First-principles data

Compound	Symmetry	Case	Theory	Remark	Maximum zone-center phonon frequency (no LO-TO splitting) [cm-1]
cubic tantalum trialuminide (TaAl3)	#221	-	PET-OMAD-S (machine-learned potential)	without LO-TO splitting	320
Ta2PtAl3	P63/mmc	-	HSE06	without LO-TO splitting	538
orthorhombic SnZnCu2Se2Te2	#42	-	r²SCAN	without LO-TO splitting	207
rhombohedral ordered Mg0.375Cd0.625S	#160	-	PBEsol	without LO-TO splitting	383
monoclinic calcium triphosphide (CaP3)	#12	-	r²SCAN	without LO-TO splitting	459
Ga6AsP2Sb3	C2/m	on the lattice of In6AsP2Sb3	r²SCAN	without LO-TO splitting	213
HfNb5Pd2	Immm	+2% biaxial strain in the (100) plane	r²SCAN	without LO-TO splitting	215
tetragonal ordered In0.4Al0.6P0.2As0.8	#119	strained +3.6% in shear between [001] and [100]	PBEsol	without LO-TO splitting	402
hexagonal MoZnN2	#194	-	SevenNet-0 (machine-learned potential)	without LO-TO splitting	802
monoclinic ordered Cd0.25Zn0.75Se0.75Te0.25	#8	-	MACE-MPA-0 (machine-learned potential)	without LO-TO splitting	184
orthorhombic BiInCdMg	#47	-0.8% [001] uniaxial strain	PBEsol	without LO-TO splitting	176
monoclinic Hg3NBr3	#6	keeping the Hg3NI3 lattice	r²SCAN	without LO-TO splitting	558